1. BaO6PbRu2 in P3m1: r2SCAN density 7.231 g/cm³, mean distance to the nearest neighbour 2.094 Å, lattice constant a 5.779 Å, lattice constant c 5.103 Å, mean distance from Ba to its 9 nearest neighbours 2.865 Å, mean distance from Pb to its 9 nearest neighbours 2.820 Å
2. Ba3NiRu2Ir3Sb5As in P1: r2SCAN density 8.796 g/cm³, mean distance to the nearest neighbour 2.705 Å, lattice constant a 6.115 Å, lattice constant b 7.284 Å, lattice constant c 9.524 Å, mean distance from As to its 4 nearest neighbours 2.415 Å
3. Hf2Nb3Sn4TaZr2 in C2: r2SCAN density 9.688 g/cm³, mean distance to the nearest neighbour 2.893 Å, lattice constant a 5.731 Å, lattice constant b 15.37 Å, lattice constant c 5.736 Å, β of the conventional cell 90.19 °
4. N4UW in P4/mmm: r2SCAN density 12.12 g/cm³, mean distance to the nearest neighbour 2.174 Å, mean distance from U to its 8 nearest neighbours 2.237 Å, mean distance from W to its 8 nearest neighbours 2.162 Å
5. GeNi3Pt2Si3 in Amm2: r2SCAN density 10.23 g/cm³, mean distance to the nearest neighbour 2.368 Å, lattice constant a 3.484 Å, lattice constant b 10.79 Å, lattice constant c 6.242 Å, mean distance from Pt to its 5 nearest neighbours 2.514 Å
6. S8SiZr3 in P-3m1: r²SCAN+D3(BJ) density 3.567 g/cm³, mean distance to the nearest neighbour 2.434 Å, lattice constant a 7.202 Å, lattice constant c 5.786 Å, mean distance from Si to its 6 nearest neighbours 2.354 Å, mean distance from Zr to its 6 nearest neighbours 2.559 Å
7. W4NbMoGe4Si8 in Amm2: r2SCAN density 9.389 g/cm³, mean distance to the nearest neighbour 2.624 Å, lattice constant a 4.609 Å, lattice constant b 7.991 Å, lattice constant c 13.82 Å, mean distance from Mo to its 10 nearest neighbours 2.650 Å
8. SSc6SeTe in Cm: r2SCAN density 4.378 g/cm³, mean distance to the nearest neighbour 2.712 Å, lattice constant a 11.47 Å, lattice constant b 3.717 Å, lattice constant c 9.055 Å, β of the conventional cell 92.92 °
9. Cr4InMoV6 in Immm: r2SCAN density 7.512 g/cm³, mean distance to the nearest neighbour 2.475 Å, lattice constant a 4.301 Å, lattice constant b 5.971 Å, lattice constant c 12.47 Å, mean distance from Cr to its 8 nearest neighbours 2.561 Å
10. Hg4SSe3Te2Zn2 in Cm: r2SCAN density 7.074 g/cm³, mean distance to the nearest neighbour 2.565 Å, lattice constant a 43.27 Å, lattice constant b 4.310 Å, lattice constant c 7.440 Å, β of the conventional cell 99.59 °
11. S2Se4TiZr2 in C2/m: r²SCAN+D3(BJ) density 4.801 g/cm³, mean distance to the nearest neighbour 2.561 Å, mean distance from Zr to its 6 nearest neighbours 2.616 Å
12. Mo3W5N8 in C2/m: r2SCAN density 13.61 g/cm³, mean distance to the nearest neighbour 2.155 Å, lattice constant a 23.54 Å, lattice constant b 2.842 Å, lattice constant c 4.918 Å, β of the conventional cell 102.0 °
13. MgAsP in Pna21: r2SCAN density 2.882 g/cm³, mean distance to the nearest neighbour 2.375 Å, lattice constant a 10.10 Å, lattice constant b 5.482 Å, lattice constant c 5.418 Å, mean distance from P to its 2 nearest neighbours 2.313 Å
14. Ba2CaS4Sr in Cmmm: HSE06 density 3.745 g/cm³, mean distance to the nearest neighbour 3.058 Å, lattice constant a 8.733 Å, lattice constant b 12.34 Å, lattice constant c 4.368 Å, mean distance from Sr to its 6 nearest neighbours 3.137 Å
15. Cr2Mn2TaV7 in I4mm: r2SCAN density 8.130 g/cm³, mean distance to the nearest neighbour 2.501 Å, lattice constant a 4.131 Å, lattice constant c 17.99 Å, mean distance from V to its 14 nearest neighbours 2.726 Å, mean distance from Ta to its 14 nearest neighbours 2.754 Å
16. Pb2Se2SnTe in Cm: HSE06 density 7.359 g/cm³, mean distance to the nearest neighbour 2.940 Å, lattice constant a 23.05 Å, lattice constant b 4.402 Å, lattice constant c 7.735 Å, β of the conventional cell 109.7 °
17. CuLu2O6Sc in P-1: HSE06 density 7.755 g/cm³, mean distance to the nearest neighbour 1.996 Å, lattice constant a 3.370 Å, lattice constant b 5.259 Å, lattice constant c 6.837 Å, mean distance from Lu to its 6 nearest neighbours 2.261 Å
18. AlCa2CuZn2 in Cmcm: r2SCAN density 4.339 g/cm³, mean distance to the nearest neighbour 2.832 Å, lattice constant a 5.529 Å, lattice constant b 9.588 Å, lattice constant c 8.705 Å, mean distance from Zn to its 12 nearest neighbours 2.971 Å
19. Al3InP2Sb2 in Cm: r2SCAN density 3.993 g/cm³, mean distance to the nearest neighbour 2.465 Å, lattice constant a 13.90 Å, lattice constant b 4.191 Å, lattice constant c 7.264 Å, β of the conventional cell 99.98 °
20. BaSr7Pd2Au6 in Fmm2: r2SCAN density 7.552 g/cm³, mean distance to the nearest neighbour 3.080 Å, lattice constant a 8.665 Å, lattice constant b 9.368 Å, lattice constant c 23.24 Å, mean distance from Sr to its 7 nearest neighbours 3.281 Å
21. AlGa2Ni6Y6 in Immm: r2SCAN density 6.312 g/cm³, mean distance to the nearest neighbour 2.642 Å, lattice constant a 5.349 Å, lattice constant b 8.267 Å, lattice constant c 12.52 Å, mean distance from Ga to its 4 nearest neighbours 2.536 Å
22. Rh4VW in P2/m: r2SCAN density 12.77 g/cm³, mean distance to the nearest neighbour 2.640 Å, mean distance from W to its 12 nearest neighbours 2.672 Å, mean distance from V to its 12 nearest neighbours 2.672 Å
23. Hf2TiCu4Si4 in Immm: r2SCAN density 8.194 g/cm³, mean distance to the nearest neighbour 2.438 Å, lattice constant a 3.890 Å, lattice constant b 6.255 Å, lattice constant c 12.85 Å, mean distance from Hf to its 6 nearest neighbours 2.795 Å
24. Al12NbTa5Ti6 in I4/mmm: r2SCAN density 6.816 g/cm³, mean distance to the nearest neighbour 2.816 Å, lattice constant a 3.983 Å, lattice constant c 49.41 Å, mean distance from Nb to its 12 nearest neighbours 2.865 Å, mean distance from Ta to its 12 nearest neighbours 2.861 Å